Computed values

crystal  space group  system  functional  result  experiment
Ti$_3$AlC$_2$ MAX phase  -  -  r²SCAN  magnetic moment 0.00 μB per atom  -
CeOs4P12  Im-3  -  GGA-PBEsol  density 8.11 g/cm³  -
Cd$_2$PCl$_2$  P2$_1$/c  -  r2SCAN+rVV10 with independent particles and HSE06's gap, at 589 nm  birefringence at 589 nm, if that lies below the direct gap 0.049; refractive index at 589 nm, if that lies below the direct gap 2.40  -
orthorhombic TiNiSi  Pnma  -  r2SCAN+rVV10  plasmonic quality −ε1/ε2 at 1064 nm 0.00; reflectance at 1064 nm 61 %; transmittance of daylight through a film 10 nm thick 21 %; contrast of the reflectance between polarisations at 1064 nm 11 points  -
LiVO$_3$  R3c  -  r²SCAN  electronic permittivity 5.54  -
YNi$_3$Ge$_2$  P6/mmm  -  r²SCAN  density 7.71 g/cm³; cohesive energy 4.84 eV/atom; states at Fermi level 0.69 per eV per atom  -
TiO(SO4)  Pnma  -  r2SCAN with independent particles and HSE06's gap, where absorption reaches 1 per μm  photon energy at which absorption reaches 1 per μm 3.72 eV  -
MgZn$_5$O$_6$  Cm  -  r²SCAN  electronic permittivity by r2SCAN 4.05  -
RbSCN  Cm  -  DD-RSH-CAM with spin-orbit coupling  calculated band gap 7.30 eV  -
Zr$_2$PdH$_2$  I4/mmm  -  r²SCAN  formation energy -0.59 eV per atom  -
Mg$_4$Pt$_3$Sb$_4$  P-43m  -  r2SCAN, for the best-conducting or the mean polarisation  energy of the lowest plasmon for the best-conducting or the mean polarisation 15.45 eV  -
CsCuICl2  I4/mcm  -  r2SCAN+rVV10, for the best-conducting or the mean polarisation  energy of the lowest plasmon for the best-conducting or the mean polarisation 2.05 eV  -
rock salt BaO  Fm-3m  gap: HSE06, wavelength: 589, thickness: 500  r2SCAN+rVV10 with independent particles and HSE06's gap, at long wavelengths  long-wave refractive index by independent particles 1.93; long-wave birefringence by independent particles 0.000  refractive index 1.98 (at 589 nm, made by fusion)
Cr$_2$Ni$_3$B$_4$  Immm  -  a learned potential, at 300 K with vibrations, on a structure that the potential relaxed and DFT didn't  volume at 300 K with vibrations by a learned potential 8.68 Å³ per atom  -
Ca2Mg2Hg  I4/mmm  -  r²SCAN  width of the hyperbolic range of photon energy 0.00 eV; chroma C* 9; lightness L* 92; redness a* -2; yellowness b* 9; least plasma energy over polarisations 4.05 eV  -
W2O5Cl2  Fmm2  -  an independent-particle absorption spectrum (r2SCAN+D4, shifted to HSE06's gap)  electronic permittivity by independent particles 4.74; Abbe number 12.2; spread of the onset of absorption between polarisations 0.19 eV; absorption coefficient at 350 nm 5.57 per μm; calculated height of the onset of absorption above the band gap 0.18 eV  -